Simulation summary

crystal, symmetry, case, method, energy to create a vacancy of the most electronegative constituent (RPA-corrected) [eV]
monoclinic Hf3ZrN, Cm, neutral Vac_N, r²SCAN with the RPA's correction, 3.62